When the cyclo[C(CH3)CCCHCH(O)] surface species on iridium (100) is calculated with RPBE//rev-vdW-DF2 (remark: the same calculation in rev-vdW-DF2 missed its lab check), the formation energy relative to CH4(g), H2O(g) and H2(g) is 8.38 eV.
We ran rev-vdW-DF2 on CH2CHCH adsorbed on Al/Ir-terminated IrAl(110) precovered with 5.9 AlCl per nm² (1.02 nm² cell) (remark: this method missed its lab check on clean surfaces; the layer rearranges into a higher form than its reference, and a lower one may exist) and found that its formation energy referenced to gas-phase CH4 and H2 is 3.95 eV and its ΔΔE_ads vs. clean surface (positive = weaker binding) is 1.15 eV.
When Ru(CH3C(CH2)CH3)Cl3 on Al/Ru-terminated RuAl(110) is calculated with optB88-vdW//rev-vdW-DF2 (remark: the same calculation in rev-vdW-DF2 missed its lab check), the formation energy ΔE_f with respect to solid ruthenium and gaseous CH4, HCl and H2 is -0.53 eV.
When AlF2 adsorbed on Al-terminated Ni2Al3(10-11) is calculated with optB88-vdW//rev-vdW-DF2 (remark: the same calculation in rev-vdW-DF2 missed its lab check), the formation energy with Al(s), HF(g) and H2(g) as reference states is -4.13 eV.
When H adsorbed as a single atom on NiAl(110) with Al/Ni termination and 7.5 CH3 units per nm² preadsorbed (slab area 0.94 × 10⁻¹⁴ cm² per cell) is calculated with RPBE//rev-vdW-DF2 (remark: the same calculation in rev-vdW-DF2 missed its lab check on clean surfaces; the layer rearranges into a lower form than its reference), the formation energy w.r.t. H2 gas is -0.20 eV and the ΔΔE_ads vs. clean surface (positive = weaker binding) is -0.02 eV.
We ran optB88-vdW//rev-vdW-DF2 on CHOH adsorbed on Ru(0001) precovered with 2.9 tmm per nm² (1.02 nm² cell, tmm: trimethylenemethane) (remark: the same calculation in rev-vdW-DF2 missed its lab check on clean surfaces; an adsorbed state may be short-lived) and found that its formation energy relative to CH4(g), H2O(g) and H2(g) is 1.80 eV and its ΔΔE_ads vs. clean surface (positive = weaker binding) is 0.63 eV.
We ran r²SCAN+rVV10//rev-vdW-DF2 on the CH2C(O)CHC(CH2)O/Rh(100) adsorption system (remark: the same calculation in rev-vdW-DF2 missed its lab check) and found that its formation energy relative to CH4(g), H2O(g) and H2(g) is 4.12 eV.
We ran optB88-vdW//rev-vdW-DF2 on adsorbed CoCl on CoSi(100) (mixed Co/Si termination, CH3 precoverage 6.8 nm⁻²) (slab area 1.17 × 10⁻¹⁴ cm² per cell) (remark: the same calculation in rev-vdW-DF2 missed its lab check on clean surfaces; the layer rearranges into a higher form than its reference, and a lower one may exist) and found that its formation energy with Co(s), HCl(g) and H2(g) as reference states is -0.70 eV and its ΔΔE_ads vs. clean surface (positive = weaker binding) is 0.22 eV.
When F-doped amorphous In-Ga-O (one F_O, In:Ga = 1:1) (site: O, original coordination: 2 Ga (1.88, 1.90 Å) + 1 In (2.18 Å), Fermi level: CBM, reference states: ½F2 and ½O2) is calculated with DD-PBE0 (remark: a learned potential made the glass; not checked against measurements; one site in one model; a lower form exists; may include the glass's own relaxation; it settled at another place or with other bonds), the formation energy in charge state +1 is -0.55 eV.
We ran r²SCAN+rVV10//rev-vdW-DF2 on atomic Ru adsorbed on Ru/Si-terminated CsCl-type RuSi(110) precovered with 14.4 Ru per nm² (slab area 0.97 × 10⁻¹⁴ cm² per cell) (remark: the same calculation in rev-vdW-DF2 missed its lab check on clean surfaces; the surface itself rearranges; the program warned about an electronic state) and found that its formation energy referenced to solid Ru is -0.19 eV and its ΔΔE_ads vs. clean surface (positive = weaker binding) is -1.84 eV.
We ran HISS on one excess H₂O, molecular or hydrolysed into two hydroxyls, in a-GaZnO (Ga:Zn = 1:2) (at a site beside a void where it rests at charge 0 as two hydroxyls, with O bonded to Ga at 1.92 Å, Zn at 2.00 Å, Zn at 2.19 Å, and O bonded to Ga at 1.86 Å, Zn at 1.95 Å, Fermi level at the conduction band minimum, against water vapour) (remark: a learned potential made the glass; not checked against measurements, and a related check on crystals missed; without dispersion; one site in one model) and found that its formation energy in charge state 0 is -1.19 eV.
When Si substituting for C near the interface of nitrided SiO2 with 4H-SiC(11-20) (2.1 Å into the 4H-SiC from interface 2, at a site bonded to 4 Si, Fermi level at the VBM of 4H-SiC, against Si and graphite) is calculated with HSE06 hybrid DFT (remark: one site in one model; not checked against measurements), the defect formation energy in charge state +2 is 3.91 eV, the defect formation energy in charge state +1 is 3.92 eV and the defect formation energy in charge state 0 is 4.20 eV.
When CH2 on Si-terminated TaSi2(10-12) with 7.9 preadsorbed CH3 per nm² (slab area 1.53 × 10⁻¹⁴ cm² per cell) is calculated with rev-vdW-DF2 (remark: this method missed its lab check on clean surfaces; the surface itself rearranges; an adsorbed state may be short-lived; the layer has a lower arrangement that the search missed), the formation energy referenced to gas-phase CH4 and H2 is 0.73 eV and the ΔΔE_ads vs. clean surface (positive = weaker binding) is 0.20 eV.
We ran rev-vdW-DF2 on Rh(PF3)2 adsorbate on RhSi(011) in the MnP structure type (axis setting b < a < c), Si-terminated and precovered with 12.6 Si atoms per nm² (slab area 1.58 × 10⁻¹⁴ cm² per cell) (remark: this method missed its lab check on clean surfaces; the search may have missed a lower arrangement of the layer) and found that its formation energy ΔE_f with respect to solid rhodium and gaseous HF, PH3 and H2 is -5.53 eV and its ΔΔE_ads vs. clean surface (positive = weaker binding) is 0.19 eV.
We ran r²SCAN+rVV10//rev-vdW-DF2 on CHCHN adsorbed on Co/Si-terminated CoSi2(110) (remark: the same calculation in rev-vdW-DF2 missed its lab check) and found that its formation energy relative to CH4(g), NH3(g) and H2(g) is 2.09 eV.
When an O vacancy near the interface of Al2O3 on Ge(001) (0.4 Å into the amorphous Al2O3 from interface 1, the upper (001) face of Ge against Al2O3, at a site bonded to 1 Al + 2 Ge, Fermi level at the VBM of Ge, against O2 molecules) is calculated with HSE06 hybrid DFT (remark: one site in one model; includes a wider rearrangement of the stack; the carrier is trapped on other atoms nearby; its rebonding leaves an atom further out short of a bond; not checked against measurements), the defect formation energy in charge state -1 is 4.23 eV and the defect formation energy in charge state -2 is 4.82 eV.